Calculated properties

crystal, functional, electronic density of states near the Fermi level (within about 0.2 eV) [states/eV per atom], mean Fermi velocity ⟨v_F⟩ [10⁵ m/s], shear modulus (VRH average) [GPa], Young's modulus (Voigt–Reuss–Hill average) [GPa], elastic tensor component C11 [GPa], elastic tensor component C12 [GPa], lab value
face-centered cubic Pb, DFT-PBEsol, 0.492, 14.34, 12.30, 34.00, 55.99, 44.12, "shear modulus = 5.4 GPa, Young's modulus = 16 GPa (thin rod), C11 = 47.6 GPa (single crystal, 298 K), C12 = 40.3 GPa (single crystal, 298 K)"